P on Se's site beside a vacancy of Se in the same plane in free-standing monolayer 2H-WSe2 was studied in r²SCAN+rVV10 (remark: such values missed their lab check), where its (0/-1) level relative to the valence band maximum equals 0.54 eV, its (0/-1) level's depth below the conduction band minimum equals 1.16 eV and its (0/-1) charge transition level relative to the vacuum level equals -4.81 eV. Within DFT (r2SCAN), Hg_Ga in InGaZnO₄ [P2/m, No. 10] (cation-ordered supercell, global-minimum configuration found per charge state) (remark: not checked against measurements) is found to have a (0/-1) level relative to the valence band maximum of 0.57 eV, a d(ET − EV)/dp, 0/-1 level of 4 meV/GPa and a d(EC − ET)/dp, 0/-1 level of 16 meV/GPa.